Computed values

We ran rev-vdW-DF2 on TeSe2 (space group C2) (P = 8 GPa) and found that its V/N is 23.4 Å³ per atom.
We ran hybrid DFT (HSE06) on Hf2SiO (space group P63/mmc) ((0001)-plane biaxial strain: +0.5%) and found that its V/N is 14.6 Å³ per atom.
We ran r²SCAN-L on RaBa3F8 (space group Pm-3m) and found that its directionally averaged hole effective mass (harmonic mean) is 3.166 m_0 and its mixing energy relative to RaF2 and BaF2 in the Fm-3m structure is 2.844 meV per atom.
We ran DFT-PBEsol on Al3GaP3As (space group Pmm2) and found that its lowest optical-branch frequency at the BZ center (negative for an imaginary mode) is 82.55 1/cm, its ⟨ε∞⟩ is 9.176 and its polarization-averaged long-wavelength refractive index is 3.029.
When Ca2MgO3 (space group P-3m1) is calculated with QSGW, the computed E_gap is 7.79 eV.
When Cu3InPd2 (space group P4/mmm) is calculated with BEEF-vdW, the DOS within ~0.2 eV of EF is 0.315 states/eV per atom.
We ran DFT-PBEsol on potassium fluoroselenite (space group P21/m) (+0.8% [100] uniaxial strain) and found that its strain energy is 0.135 meV per atom and its uniaxial tensile stress (negative in compression) is 0.289 GPa.
When MgAl2GeN4 (space group I-42m) is calculated with TPSS (remark: doubtful: it includes the strain energy of another functional's geometry), the E_form is -1.03 eV per atom.